DFT results

Within RPBE, monoclinic BaBiO3 (C2/m, No. 12) (+2.25% shear deformation between [010] and [001]) is found to have a ΔE vs. the undeformed cell of 1.140 meV/atom and a shearing stress of 0.919 GPa.
Ta2Ru2IrCo3 (C2/m, No. 12) (ε_biax = -0.75% in the (001) plane) was studied in PET-MAD-S 1.6 (machine-learned potential), where its ΔE vs. the undeformed cell equals 2.685 meV/atom and its mean biaxial stress (tension positive) equals -4.351 GPa.
Within PET-OMAD-S (machine-learned potential), wurtzite LiF (ε_biax = +1% in the (0001) plane) is found to have a ΔE vs. the undeformed cell of 0.452 meV/atom and a mean biaxial stress (tension positive) of 0.685 GPa.
Mg2Cd2S3Se (Cmmm, No. 65) (ε_biax = -1% in the (010) plane) was studied in PBEsol+D3(BJ), where its ΔE vs. the undeformed cell equals 2.324 meV/atom and its mean biaxial stress (tension positive) equals -2.038 GPa.
defect chalcopyrite CdGa2Te4 (+1.5% [001] uniaxial strain, lateral dimensions fixed) was studied in GGA-PBE, where its ΔE vs. the undeformed cell equals 0.477 meV/atom and its longitudinal stress in uniaxial tension (+) or compression (−) equals 0.592 GPa.
Within MACE-MPA-0 (machine-learned potential), Si5CGe4 (R3m, No. 160) (ε_[0001] = -1%, uniaxial) is found to have a ΔE vs. the undeformed cell of 0.772 meV/atom and a longitudinal stress in uniaxial tension (+) or compression (−) of -1.273 GPa.
ZrTe (P-6m2, No. 187) (ε_biax = +1.5% in the (0001) plane) was studied in MACE-MPA-0 (machine-learned potential), where its ΔE vs. the undeformed cell equals 4.869 meV/atom and its mean biaxial stress (tension positive) equals 2.166 GPa.
Within PET-MAD-S 1.6 (machine-learned potential), Ba2HfTaO6 (P4/mmm, No. 123) (ε_[001] = -1.2%, uniaxial) is found to have a ΔE vs. the undeformed cell of 2.177 meV/atom and a longitudinal stress in uniaxial tension (+) or compression (−) of -4.117 GPa.
Ca5ZnO6 (P-6m2, No. 187) (ε_biax = +3% in the (0001) plane) was studied in rigid-ion Morse (force field), where its ΔE vs. the undeformed cell equals 15.94 meV/atom and its mean biaxial stress (tension positive) equals 4.857 GPa.
Within PET-OMat-S (machine-learned potential), IrCo2 (Immm, No. 71) (ε_biax = +1.5% in the (010) plane) is found to have a ΔE vs. the undeformed cell of 4.148 meV/atom and a mean biaxial stress (tension positive) of 3.640 GPa.
YGa2AlN4 (Pm, No. 6) (ε_[100] = +0.8%, uniaxial) was studied in GGA-PBEsol, where its ΔE vs. the undeformed cell equals 0.423 meV/atom and its longitudinal stress in uniaxial tension (+) or compression (−) equals 1.426 GPa.
Within EAM (force field), Co5PdNi (Cm, No. 8) (ε_biax = -2% in the (001) plane) is found to have a ΔE vs. the undeformed cell of 5.469 meV/atom and a mean biaxial stress (tension positive) of -3.898 GPa.
xenotime-type ScPO4 ((001) plane strained biaxially by +2%, remaining dimensions unchanged) was studied in GGA-PBE, where its ΔE vs. the undeformed cell equals 6.247 meV/atom and its mean biaxial stress (tension positive) equals 4.848 GPa.
Within GGA-PBE, Hf3ZrO8 (P-42m, No. 111) (+2% [001] uniaxial strain, lateral dimensions fixed) is found to have a ΔE vs. the undeformed cell of 3.248 meV/atom and a longitudinal stress in uniaxial tension (+) or compression (−) of 4.634 GPa.
Within SevenNet-0 (machine-learned potential), Cu6SnGe (Pmm2, No. 25) (ε_[001] = +3%, uniaxial) is found to have a ΔE vs. the undeformed cell of 1.568 meV/atom and a longitudinal stress in uniaxial tension (+) or compression (−) of 1.202 GPa.
K2La2SiC3O12 (Pm) (+2.25% biaxial strain in the (001) plane, other dimensions held) was studied in GGA-PBEsol, where its ΔE vs. the undeformed cell equals 3.398 meV/atom and its mean biaxial stress (tension positive) equals 2.010 GPa.
Within GGA-PBE, Ge2Sn (P3m1, No. 156) (ε_biax = -2.25% in the (0001) plane) (remark: doubtful) is found to have a ΔE vs. the undeformed cell of 10.18 meV/atom.
Within r²SCAN, TaMo (R-3m, No. 166) (ε_biax = +3% in the (0001) plane) (remark: doubtful) is found to have a ΔE vs. the undeformed cell of 29.00 meV/atom.
Mo2Ti2Si3Ge (Pm, No. 6) (ε_biax = -0.5% in the (001) plane) was studied in PET-OMAD-S (machine-learned potential), where its ΔE vs. the undeformed cell equals 0.216 meV/atom and its mean biaxial stress (tension positive) equals -0.471 GPa.
Within GGA-PBEsol, MgZn3S4 (P3m1) (+0.75% biaxial strain in the (0001) plane) is found to have a ΔE vs. the undeformed cell of 0.970 meV/atom and a mean biaxial stress (tension positive) of 1.026 GPa.
RuPdGe2 (Pmn21) (-1.5% biaxial strain in the (100) plane) was studied in PET-OMat-S (machine-learned potential), where its ΔE vs. the undeformed cell equals 5.015 meV/atom and its mean biaxial stress (tension positive) equals -3.320 GPa.
YAlO3 (R-3c) (-3.6% uniaxial strain along [0001], other dimensions held) was studied in GGA-PBE, where its ΔE vs. the undeformed cell equals 15.46 meV/atom and its longitudinal stress in uniaxial tension (+) or compression (−) equals -13.70 GPa.
Within PET-OMat-S (machine-learned potential), LaB6 (Pm-3m, No. 221) (+1.5% [001] uniaxial strain, lateral dimensions fixed) is found to have a ΔE vs. the undeformed cell of 3.094 meV/atom and a longitudinal stress in uniaxial tension (+) or compression (−) of 6.485 GPa.
Ag2In2SeTe3 (C2) (-1.2% biaxial strain in the (001) plane) was studied in GGA-PBEsol, where its ΔE vs. the undeformed cell equals 1.725 meV/atom and its mean biaxial stress (tension positive) equals -0.673 GPa.
CdZn2S3 (P3m1, No. 156) (ε_biax = +1.2% in the (0001) plane) was studied in Stillinger-Weber (force field), where its ΔE vs. the undeformed cell equals 2.880 meV/atom and its mean biaxial stress (tension positive) equals 1.804 GPa.
Ga3AlN4 (P-43m) (+3% biaxial strain in the (110) plane) was studied in DFT-LDA, where its ΔE vs. the undeformed cell equals 25.66 meV/atom and its mean biaxial stress (tension positive) equals 12.31 GPa.
CaMgSi (Pnma, No. 62) (ε_biax = -2.25% in the (001) plane) was studied in PET-MAD-S 1.6 (machine-learned potential), where its ΔE vs. the undeformed cell equals 8.386 meV/atom and its mean biaxial stress (tension positive) equals -2.703 GPa.
Pb3MgSnS5 (I4mm, No. 107) (ε_biax = +1% in the (100) plane) was studied in DFT-LDA, where its ΔE vs. the undeformed cell equals 1.638 meV/atom and its mean biaxial stress (tension positive) equals 1.094 GPa.
Within MACE-MPA-0 (machine-learned potential), AgTe3 (Im-3m, No. 229) (+1.5% [111] uniaxial strain, lateral dimensions fixed) is found to have a ΔE vs. the undeformed cell of 1.236 meV/atom and a longitudinal stress in uniaxial tension (+) or compression (−) of 0.903 GPa.
cubic GaAs ((001) plane strained biaxially by +2%, remaining dimensions unchanged) was studied in rev-vdW-DF2, where its ΔE vs. the undeformed cell equals 7.674 meV/atom and its mean biaxial stress (tension positive) equals 2.553 GPa.
In2Al2N3As (Pm, No. 6) (+1.12% shear deformation between [100] and [010]) was studied in GGA-PBEsol, where its ΔE vs. the undeformed cell equals 0.269 meV/atom and its shearing stress equals 0.503 GPa.
Within Vashishta (force field), α-cristobalite SiO2 (+4.5% shear deformation between [001] and [100]) is found to have a ΔE vs. the undeformed cell of 2.666 meV/atom and a shearing stress of 1.389 GPa.